α-cristobalite SiO2(101) surface with 4.9 single silanol groups/nm², reaction O-H* + BF3 → O-BF2* + HF (first ligand exchange), 1.63 nm² cell by transition-state theory on rev-vdW-DF2//r²SCAN+rVV10 (remark: r2SCAN+rVV10 missed its lab check on barriers) => common logarithm of the reaction rate in s⁻¹ per open site under 1 Torr of reactant gas at 100 °C 0.0, common logarithm of the reaction rate in s⁻¹ per open site under 1 Torr of reactant gas at 200 °C 0.1, common logarithm of the reaction rate in s⁻¹ per open site under 1 Torr of reactant gas at 300 °C 0.2, common logarithm of the reaction rate in s⁻¹ per open site under 1 Torr of reactant gas at 400 °C 0.2, log10 of the rate constant (s⁻¹) for reaction from the adsorbed state at 100 °C 4.7, log10 of the rate constant (s⁻¹) for reaction from the adsorbed state at 200 °C 6.3